DFT results

N in place of O at the 180° domain wall on (010) in polar orthorhombic (Pca21) Hf0.5Zr0.5O2, with the tetragonal pattern reversed and the polar layers in register, which is locally Pbca, cations ordered in planes that alternate along c, charge -1, defect at (0.25, 0.75, 0.25) of the non-polar parent's cell, 3-fold O site, one defect per 53 Å² of wall; r²SCAN+rVV10 (remark: not checked against measurements; uncorrected for its images' field, which can attract the wall); Eb to the domain wall (positive if attractive) 0.046 eV; energy difference between the two domains (absolute value) 0.000 eV
aluminum vacancy located in the (10-10) 180° domain wall of wurtzite-structure AlN, IDB* zigzag wall, q = -3, 93 Å² of wall per defect; HSE06 on r²SCAN+rVV10 geometries (remark: not checked against measurements; uncorrected for its images' field, which can attract the wall); Eb to the domain wall (positive if attractive) 0.637 eV; energy difference between the two domains (absolute value) 0.000 eV
paired Sc_Al and V_N at the 180° DW on (21-30) in wz-AlN, kinked IDB*, kink spacing 2½ cells, migrating by kink motion, charge state +1, defect at fractional coordinates (0.333, 0.667, 0) and (0.333, 0.667, 0.5) of the nonpolar parent cell, one defect per 82 Å² of wall; HSE06 on r²SCAN+rVV10 geometries (remark: not checked against measurements; uncorrected for its images' field, which can attract the wall); Eb to the domain wall (positive if attractive) 0.243 eV; energy difference between the two domains (absolute value) 0.199 eV
double Sc-for-Ga substitution, as a pair, at the (10-10)-plane 180° domain wall in wurtzite GaN, zigzag 180° wall of IDB* type, supercell charge 0, defect coordinates (0.333, 0.667, 0), (-0.333, 0.333, -0.5) in the cell of the non-polar parent, A = 99 Å² per defect; PBEsol on r²SCAN+rVV10 geometries (remark: not checked against measurements); Eb to the domain wall (positive if attractive) 0.225 eV; energy difference between the two domains (absolute value) 0.000 eV
Hi⁺ bonded to O at the 180° domain boundary on the (110) plane in polar Pca2₁ HfO2, with the tetragonal pattern reversed and the polar layers in register, charge +1, defect at (0.25, 0.75, 0.25) of the non-polar parent's cell, 3-fold O site, one defect per 73 Å² of wall; r²SCAN on r²SCAN+rVV10 geometries (remark: not checked against measurements; uncorrected for its images' field, which can attract the wall); Eb to the domain wall (positive if attractive) 0.155 eV; energy difference between the two domains (absolute value) 0.001 eV
Gd substituting for Hf at the 180° domain wall on (100) in ferroelectric orthorhombic (Pca2_1) Hf0.5Zr0.5O2, with the tetragonal pattern reversed and the polar layers in register, cations ordered in planes that alternate along c, charge -1, defect at (0, 0, 0) of the non-polar parent's cell, one defect per 51 Å² of wall; PBEsol on r²SCAN+rVV10 geometries (remark: not checked against measurements; uncorrected for its images' field, which can attract the wall); Eb to the domain wall (positive if attractive) 0.157 eV; energy difference between the two domains (absolute value) 0.004 eV
Sc substituting for Hf at the 180° domain wall on (010) in ferroelectric orthorhombic (Pca2_1) Hf0.5Zr0.5O2, tetragonal mode flipped at the wall with zero polar-layer shift (local Pbca stacking), (001)-layered cations, defect charge -1, located at (0, 0, 0) of the nonpolar prototype cell, areal defect density 1/(53 Å²); PBEsol on r²SCAN+rVV10 geometries (remark: not checked against measurements; uncorrected for its images' field, which can attract the wall); Eb to the domain wall (positive if attractive) 0.017 eV; energy difference between the two domains (absolute value) 0.001 eV
Al substituting for Hf at the 180° domain wall on (010) in ferroelectric orthorhombic (Pca2_1) HfO2, with the tetragonal pattern reversed and the polar layers in register, which is locally Pbca, at -2% biaxial strain across the polar axis, charge -1, defect at (0, 0, 0) of the non-polar parent's cell, one defect per 52 Å² of wall; r²SCAN on r²SCAN+rVV10 geometries (remark: not checked against measurements; uncorrected for its images' field, which can attract the wall); Eb to the domain wall (positive if attractive) 0.020 eV; energy difference between the two domains (absolute value) 0.000 eV
(Al_Hf, V_O) defect pair at the 180° domain wall parallel to (100) in the polar orthorhombic Pca2₁ phase of Hf0.5Zr0.5O2, tetragonal displacement pattern reversed, zero shift between polar layers, layered cation ordering alternating along the c axis, defect pair with q = +1 at (0, 0, 0) and (0.25, -0.25, 0.25) in nonpolar parent coordinates, O site of coordination number 3, areal pair density 1/(51 Å²) on the wall; PBEsol on r²SCAN+rVV10 geometries (remark: not checked against measurements; the defect changes its form as the wall passes; a layer can be half reversed, so the wall's places are only nominal; the wall doesn't stay at some places; the wall slides freely from some places; uncorrected for its images' field, which can attract the wall); Eb to the domain wall (positive if attractive) 0.992 eV
Zn in place of Li at the 180° domain wall on (11-20) in R3c LiNbO3, the Y wall, charge +1, defect at (0.25, 0.25, 0.25) of the non-polar parent's rhombohedral cell, one defect per 82 Å² of wall; r²SCAN on r²SCAN+rVV10 geometries (remark: not checked against measurements; uncorrected for its images' field, which can attract the wall); Eb to the domain wall (positive if attractive) 0.008 eV; energy difference between the two domains (absolute value) 0.001 eV
Si substituting for Hf at the 180° domain wall on (010) in ferroelectric orthorhombic (Pca2_1) HfO2, Pbca-like wall, tetragonal mode reversed, polar layers in registry, charge state 0, defect at (0, 0, 0) in the nonpolar parent cell, one defect per 106 Å² of wall; r²SCAN+rVV10 (remark: not checked against measurements); Eb to the domain wall (positive if attractive) 0.007 eV; energy difference between the two domains (absolute value) 0.000 eV
Hi⁺ bonded to O at the 180° domain boundary on the (100) plane in polar Pca2₁ Hf0.5Zr0.5O2, tetragonal distortion pattern retained, polar layers in registry, alternating cation planes along [001], q = +1, defect at fractional coordinates (0.25, 0.75, 0.25) of the nonpolar parent, 3-coordinate O site, 51 Å² of wall per defect; LDA on r²SCAN+rVV10 geometries (remark: not checked against measurements; the fixed cell favours places midway through a step; uncorrected for its images' field, which can attract the wall); Eb to the domain wall (positive if attractive) 0.074 eV
lanthanum substituting for gallium at the 180-degree domain wall on (10-10) in wurtzite GaN, IDB* zigzag wall, q = 0, 99 Å² of wall per defect; PBEsol on r²SCAN+rVV10 geometries (remark: not checked against measurements); Eb to the domain wall (positive if attractive) 0.159 eV; energy difference between the two domains (absolute value) 0.000 eV
N_O at the 180° (100) domain wall in tetragonal PbTiO3, a and b constrained to SrTiO3 substrate values, total defect charge q = -1, defect at x, y, z = (0, 0.5, 0.5) in the non-polar parent phase cell, one per 65 Å² of wall area; LDA on r²SCAN+rVV10 geometries (remark: not checked against measurements; uncorrected for its images' field, which can attract the wall); Eb to the domain wall (positive if attractive) 0.048 eV; energy difference between the two domains (absolute value) 0.001 eV
vacancy of oxygen at the 180-degree domain wall on (010) in polar orthorhombic (Pca21) HfO2, with the tetragonal pattern kept and the polar layers in register, at -1% biaxial strain across the polar axis, charge +2, defect at (0.25, 0.25, 0.25) of the non-polar parent's cell, 4-fold O site, one defect per 53 Å² of wall; PBEsol on r²SCAN+rVV10 geometries (remark: not checked against measurements; the wall slides freely from some places; the wall is held partway through a step, so it depends on the defects' spacing; uncorrected for its images' field, which can attract the wall); Eb to the domain wall (positive if attractive) 0.850 eV
Mg in place of Hf paired with a vacancy of O at the 180° domain wall on (010) in polar orthorhombic (Pca21) Hf0.5Zr0.5O2, with the tetragonal pattern reversed and the polar layers in register, which is locally Pbca, cations ordered in planes that alternate along c, charge 0, defect at (0, 0, 0) and (0.25, -0.25, 0.25) of the non-polar parent's cell, 3-fold O site, one defect per 53 Å² of wall; r²SCAN on r²SCAN+rVV10 geometries (remark: not checked against measurements); Eb to the domain wall (positive if attractive) 0.037 eV; energy difference between the two domains (absolute value) 0.000 eV
co-substituted B_Al–O_N pair at the 180° (10-10) DW in wurtzite-phase AlN, zigzag 180° wall of IDB* type, supercell charge +1, defect coordinates (0.333, 0.667, 0), (0.333, 0.667, -0.5) in the cell of the non-polar parent, A = 93 Å² per defect; HSE06 on r²SCAN+rVV10 geometries (remark: not checked against measurements; uncorrected for its images' field, which can attract the wall); Eb to the domain wall (positive if attractive) -0.001 eV; energy difference between the two domains (absolute value) 0.586 eV
F substituting for O at the 180° domain wall on (010) in ferroelectric orthorhombic (Pca2_1) HfO2, unflipped tetragonal distortion, zero polar-layer shift across the wall, q = +1, defect at x = 0.25, y = 0.25, z = 0.25 of the nonpolar parent cell, 4-fold O site, areal density 1/(53 Å²) on the wall; r²SCAN+rVV10 (remark: not checked against measurements; uncorrected for its images' field, which can attract the wall); Eb to the domain wall (positive if attractive) 0.505 eV; energy difference between the two domains (absolute value) 0.001 eV
(Y_Hf, V_O) defect pair at the 180° domain wall parallel to (010) in the polar orthorhombic Pca2₁ phase of Hf0.5Zr0.5O2, tetragonal pattern: kept, polar layers: in register, cation order: alternating planes along c, defect charge: +1, positions in nonpolar parent cell: (0, 0, 0) and (-0.25, -0.25, 0.25), O site coordination: 3, wall area per defect: 53 Å²; r²SCAN+rVV10 (remark: not checked against measurements; the wall slides freely from some places; uncorrected for its images' field, which can attract the wall); Eb to the domain wall (positive if attractive) 1.211 eV
Mg in place of Al paired with a vacancy of N at the 180° domain wall on (10-10) in wurtzite AlN, the zigzag inversion boundary IDB*, charge +2, defect at (0.333, 0.667, 0) and (-0.333, 0.333, 0) of the non-polar parent's cell, one defect per 93 Å² of wall; LDA on r²SCAN+rVV10 geometries (remark: not checked against measurements; uncorrected for its images' field, which can attract the wall); Eb to the domain wall (positive if attractive) 0.584 eV; energy difference between the two domains (absolute value) 0.000 eV
tetragonal PbTiO3 with a lead vacancy at a 180° domain wall on the (110) plane, a and b constrained to SrTiO3 substrate values, total defect charge q = -2, defect at x, y, z = (0, 0, 0) in the non-polar parent phase cell, one per 91 Å² of wall area; r²SCAN on r²SCAN+rVV10 geometries (remark: not checked against measurements; uncorrected for its images' field, which can attract the wall); Eb to the domain wall (positive if attractive) 0.109 eV; energy difference between the two domains (absolute value) 0.000 eV
Y substituting for Zr at the 180° domain wall on (100) in ferroelectric orthorhombic (Pca2_1) ZrO2, tetragonal mode preserved across the wall, polar layers in registry, charge state -1, defect at (0, 0, 0) in the nonpolar parent cell, one defect per 51 Å² of wall; PBEsol on r²SCAN+rVV10 geometries (remark: not checked against measurements; the fixed cell favours places midway through a step; uncorrected for its images' field, which can attract the wall); Eb to the domain wall (positive if attractive) 0.055 eV
(Si_Hf, V_O) defect pair at the 180° domain wall parallel to (010) in the polar orthorhombic Pca2₁ phase of Hf0.5Zr0.5O2, tetragonal pattern: kept, polar layers: in register, cation order: alternating planes along c, defect charge: 0, positions in nonpolar parent cell: (0, 0, 0) and (0.25, -0.25, 0.25), O site coordination: 3, wall area per defect: 53 Å²; PBEsol on r²SCAN+rVV10 geometries (remark: not checked against measurements; the defect partly reverses its neighbours; the wall slides freely from some places); Eb to the domain wall (positive if attractive) 0.703 eV
a vacancy of O at the 180° domain wall on (100) in polar orthorhombic (Pca21) Hf0.5Zr0.5O2, with the tetragonal pattern kept and the polar layers in register, cations ordered in planes that alternate along c, charge 0, defect at (0.25, 0.25, 0.25) of the non-polar parent's cell, 4-fold O site, one defect per 51 Å² of wall; r²SCAN on r²SCAN+rVV10 geometries (remark: not checked against measurements; the fixed cell favours places midway through a step); Eb to the domain wall (positive if attractive) 0.008 eV